DFT results

compound & system & functional & remark & IIR per cell (E ⊥ surface) [km/mol] \\
\hline
Si(100)-(2×1) with coadsorbed OH and H (one pair per dimer, all OH along one edge of the dimer row) & band of the bend of SiH bonded to three Si (8 modes per cell), slab model with a cell area of 1.2 nm² & rev-vdW-DF2 & not checked against measurements & 3.8 \\